Computed values

* TaNb2N3 (C2/m), at 2.5 GPa: revPBE volume 10.9 Å³ per atom
* monoclinic Au2PdInSn4 (P2/m), +0.75% equibiaxial strain in (001): SevenNet-l3i5 (machine-learned potential) volume 24.5 Å³ per atom
* orthorhombic InGa3As2Sb2 (Amm2): PBE volume 28.3 Å³ per atom
* monoclinic HfZrO4 (Pc), -0.8% equibiaxial strain in (001): PBEsol volume 11.0 Å³ per atom